Simulation summary

When the gas-phase dissociative electron attachment e⁻ + HfI(NMe2)3 → Hf(NMe2)3 + I⁻ is calculated with r2SCAN-D4//ωB97X-D3(BJ) (remark: not checked against measurements), the thermodynamic threshold (T = 0 K) is 1.23 eV.